EuRhAl4Si2 (P4/mmm) was studied in PBEsol, where its density of states within about 0.4 eV of the Fermi energy equals 0.595 states/eV per atom, its electron spin polarization in an energy window around EF equals 60.44 % and its largest on-site spin moment equals 6.496 μB.

Hf incorporated on the Ta sublattice (Hf_{Ta}) (site 4 of 4) in trigonal Ta₄Cr₂C₃ (tantalum chromium carbide) (P3m1) (1 in 16) was studied in HSE06, where its density of states within about 0.4 eV of the Fermi energy equals 0.292 states/eV per atom.

Within OFR2, Pt incorporated on the Pd sublattice (Pt_{Pd}) in orthorhombic intermetallic BaPdZn₂ (Cmcm) (1 in 8) is found to have a density of states within about 0.4 eV of the Fermi energy of 0.492 states/eV per atom.

Within r2SCAN, Fe incorporated on the Co sublattice (Fe_{Co}) (8-fold site) in tetragonal Co₄Ga₃Ge (cobalt gallium germanide) (P4/mmm) (1 in 16) is found to have a density of states within about 0.4 eV of the Fermi energy of 0.478 states/eV per atom, a cell spin magnetic moment of 10.63 μB and a largest on-site spin moment of 1.980 μB.

Cr incorporated on the Mn sublattice (Cr_{Mn}) in rhombohedral intermetallic Mn₂Al₅ (R-3m) (1 in 8) was studied in r2SCAN, where its density of states within about 0.4 eV of the Fermi energy equals 0.485 states/eV per atom.

Within r2SCAN, cubic FeBaO₃ (Pm-3m) is found to have a density of states within about 0.4 eV of the Fermi energy of 0.169 states/eV per atom and a largest on-site spin moment of 3.404 μB.

Ca incorporated on the Ti sublattice (Ca_{Ti}) in 211 MAX phase AlTi₂C (1 in 16) was studied in vdW-DF-cx, where its density of states within about 0.4 eV of the Fermi energy equals 0.494 states/eV per atom.

Within GAM, Mn substituting for Ni (next to 1 Pd and 6 Te) in CoPdNi2Te6 (R3) (1 in 6) is found to have a density of states within about 0.4 eV of the Fermi energy of 0.709 states/eV per atom, an electron spin polarization in an energy window around EF of -4.03 %, a cell spin magnetic moment of 4.395 μB and a largest on-site spin moment of 4.013 μB.

Within vdW-DF3-opt1, trigonal Mo₂C (molybdenum hemicarbide) (P-31m) is found to have a density of states within about 0.4 eV of the Fermi energy of 0.649 states/eV per atom.

orthorhombic Ga₄AlSb₅ (gallium aluminum antimonide) (F222) was studied in r2SCAN+SOC, where its density of states within about 0.4 eV of the Fermi energy equals 0.369 states/eV per atom.

Within r2SCAN+SOC, Sn incorporated on the Mg sublattice (Sn_{Mg}) in tetragonal MgLa₂CBi (P4/mmm) (1 in 6) is found to have a density of states within about 0.4 eV of the Fermi energy of 0.406 states/eV per atom.

The neutral Au vacancy (V_{Au}) (7-fold site) in rhombohedral intermetallic Mg₄Au₃Bi (R-3m) (32-atom cell) was studied in PBEsol, where its density of states within about 0.4 eV of the Fermi energy equals 0.283 states/eV per atom.

Within HSE06, rhombohedral Ir₃InB (iridium indium boride) (R-3m) is found to have a density of states within about 0.4 eV of the Fermi energy of 0.315 states/eV per atom.

Within GFN1-xTB (tight binding), a neutral S vacancy (site 2 of 3) in Ti2Pt2S3Se5 (Pm) (24-atom cell) is found to have a density of states within about 0.4 eV of the Fermi energy of 1.195 states/eV per atom.

Sc substituting for Ti in L12 TiIr3 (Pm-3m) (1 in 8) was studied in TM, where its density of states within about 0.4 eV of the Fermi energy equals 0.770 states/eV per atom.

Ga incorporated on the Si sublattice (Ga_{Si}) in orthorhombic AgSr₂GeSi₂ (Fmmm) (1 in 8) was studied in PBEsol, where its density of states within about 0.4 eV of the Fermi energy equals 0.294 states/eV per atom.

Within HSE12s, trigonal intermetallic Mg₃La₃AuIn₂ (P31m) is found to have a density of states within about 0.4 eV of the Fermi energy of 0.721 states/eV per atom.

Within HSE06, a neutral In self-interstitial (Inᵢ) in trigonal intermetallic Sc₃Ru₂In₃ (P31m) (24-atom cell) is found to have a density of states within about 0.4 eV of the Fermi energy of 0.535 states/eV per atom.

Within optB88-vdW, neutral N in an interstitial position (Nᵢ) in trigonal intermetallic Zr₃IrRh₂Zn₃ (P31m) (27-atom cell) is found to have a density of states within about 0.4 eV of the Fermi energy of 0.666 states/eV per atom.

Within r2SCAN+SOC, tetragonal NiAlS₂ (nickel aluminum sulfide) (I-42d) (remark: doubtful: the cell's symmetry or starting geometry may have kept it from a lower structure) is found to have a density of states within about 0.4 eV of the Fermi energy of 0.441 states/eV per atom and a largest on-site spin moment of 0.862 μB.

Within r2SCAN, tetragonal intermetallic CaGa₂Sn (P4/mmm) is found to have a density of states within about 0.4 eV of the Fermi energy of 0.443 states/eV per atom.

Sb incorporated on the P sublattice (Sb_{P}) (next to 4 Cu and 3 Zr) in triclinic Zr₂Cu₂P₃ (zirconium copper phosphide) (P-1) (1 in 12) was studied in HISS, where its density of states within about 0.4 eV of the Fermi energy equals 0.268 states/eV per atom.

Within AM05, Nb4N5 (I4/m) is found to have a density of states within about 0.4 eV of the Fermi energy of 0.243 states/eV per atom.

Within PBEsol, monoclinic intermetallic Nb₂W₈Mo (C2/m) is found to have a density of states within about 0.4 eV of the Fermi energy of 0.427 states/eV per atom, a modulus of rigidity (Hill average) of 134.3 GPa, an E_Hill of 349.2 GPa, a Poisson's ratio (Hill) of 0.300, a longitudinal acoustic velocity (polycrystalline average) of 5.321 km s⁻¹ and a speed of sound (shear waves, polycrystal) of 2.844 km s⁻¹.

Within r2SCAN, Cu substituting for Si (site 1 of 3) in Nb5Si3 (Fmmm) (1 in 12) is found to have a density of states within about 0.4 eV of the Fermi energy of 0.359 states/eV per atom.

Within HSE06, Sb incorporated on the Bi sublattice (Sb_{Bi}) in trigonal PtBi₂ (platinum dibismuthide) (P-3m1) (5.56% Sb) is found to have a density of states within about 0.4 eV of the Fermi energy of 0.462 states/eV per atom.

triclinic Y₆As₂Sb₃Bi (P-1) was studied in HSEsol, where its density of states within about 0.4 eV of the Fermi energy equals 0.093 states/eV per atom.

Within HISS, a neutral V vacancy in V2Ir3Zn (P4/mmm) (24-atom cell) is found to have a density of states within about 0.4 eV of the Fermi energy of 0.431 states/eV per atom.

Sc3Si5 (P1) was studied in v2-sregTM, where its density of states within about 0.4 eV of the Fermi energy equals 0.312 states/eV per atom.

rhombohedral Sc₈C₃NS₃ (R-3m) was studied in MS1, where its density of states within about 0.4 eV of the Fermi energy equals 0.257 states/eV per atom.

Within TM, the neutral W vacancy (V_{W}) (site 2 of 2) in orthorhombic intermetallic TaNbW₂Co₁₂ (Pmm2) (32-atom cell) is found to have a density of states within about 0.4 eV of the Fermi energy of 0.936 states/eV per atom, an electron spin polarization in an energy window around EF of -34.24 %, a cell spin magnetic moment of 16.8 μB and a largest on-site spin moment of 1.219 μB.

Within TASK, a neutral N vacancy (next to 6 Nb) in ZrNb3N4 (P-6m2) (32-atom cell) is found to have a density of states within about 0.4 eV of the Fermi energy of 0.338 states/eV per atom.